Computed values

With DFT (r2SCAN), we obtain for Ir diffusing by the vacancy mechanism in hexagonal Ti5Si3 (P63/mcm) (on Ti's site, paired with a vacancy of Ti) a magnetic moment of Ir in the lowest-energy state of 0.01 μB, a relaxation volume in the lowest-energy state of -12.7 Å^3, a d_min(Ir-Si) in the lowest-energy configuration of 2.50 Å and a d_min(Ir-Ti) in the lowest-energy configuration of 2.60 Å.
With DFT (r2SCAN), we obtain for an added Ir atom in hexagonal HfB2 (P6/mmm) (having taken the site of one B, which it pushed off) an Ir magnetic moment of 0 μB, a trace of the relaxation volume tensor of 30.6 Å^3, a minimum Ir-B distance of 2.03 Å and a minimum Ir-Hf distance of 2.62 Å.
Calculations on Ir on Zr's site in Zr (P63/mmc) with DFT (r2SCAN) yield an Ir magnetic moment of 0 μB, a trace of the relaxation volume tensor of -10.9 Å^3 and a minimum Ir-Zr distance of 2.66 Å.